- rhombohedral ScAlN$_2$ (R3m, rhombohedral): DFT (PBEsol) low-frequency dielectric constant 11.3
- In4GaP4As (I-4m2): DFT (PBEsol) C$_{13}$ 52.44 GPa, C$_{33}$ 97.60 GPa, C$_{44}$ 43.55 GPa, Voigt-Reuss-Hill Poisson ratio ν$_{VRH}$ 0.286, calculated Vickers hardness (empirical relation) 5.060 GPa, aggregate compressional wave velocity V$_P$ 4.789 km/s
- orthorhombic tantalum pentoxide (Ta$_2$O$_5$) (Pmmn, orthorhombic), uniaxially strained by +1.5% along [010]: r2SCAN meta-GGA lowest optical-branch frequency at the BZ center (negative for an imaginary mode) 26.72 cm-1, lattice thermal conductivity at 300 K, averaged over x, y and z 11.70 W m-1 K-1, isotropic average of the lattice thermal conductivity tensor at 300 K in the absence of isotopic disorder 11.70 W m-1 K-1 [experiment: Ta2O5 (phase not stated): thermal conductivity 0.12 W/(m K) (cross-plane, 0.5-2.0 um sputtered film on silicon)]
- tetragonal GeSi$_3$O$_8$ (P$\bar{4}$, tetragonal): HSE06 hybrid DFT heat of formation -2.61 eV/atom
- orthorhombic In$_3$AlPAs$_3$ (Pmm2, orthorhombic), at a pressure of 1 GPa: HSE06 hybrid DFT calculated energy band gap 1.12 eV
- Ba4SbTe2Br (I4/mmm): DD-r2SCANH calculated energy band gap 1.67 eV
- monoclinic Si$_6$CSn$_2$Ge$_3$ (C2, monoclinic), biaxial ε$_∥$ = -0.8%, (001) plane: HISS calculated lowest direct bandgap 0.744 eV, strain energy 1.675 meV atom⁻¹, mean in-plane stress σ$_∥$ (positive = tensile) -1.671 GPa
- hexagonal potassium phosphide (K$_3$P) (P6$_3$/mmc, hexagonal): HSE06 hybrid DFT mean atomic volume 35.3 Å³ per atom
- tetragonal CuGaSiSe$_4$ (I$\bar{4}$, tetragonal): HSE06 hybrid DFT calculated energy band gap 2.64 eV
- rhombohedral Mg$_2$Sn$_3$ (R$\bar{3}$m, rhombohedral), in the unit cell of Mg$_2$In$_3$: HSE06 hybrid DFT (remark: without LO-TO splitting) maximum zone-center phonon frequency (no LO-TO splitting) 252 cm-1
- tetragonal Cd$_2$SeTe (I$\bar{4}$2d, tetragonal): DFT-LDA lowest optical-branch frequency at the BZ center (negative for an imaginary mode) 36.28 cm-1
- monoclinic YSc$_2$In$_3$TeS$_5$ (Cm, monoclinic): HSE06 hybrid DFT mean atomic volume 27.3 Å³ per atom